Calculations on Ni8Al4Bi3Sb [Cm] with DFT (r2SCAN) (remark: doubtful: it includes the strain energy of another functional's geometry) yield an energy of mixing from Ni2AlBi and Ni2AlSb in the Pmn21 structure of 9.726 meV/atom.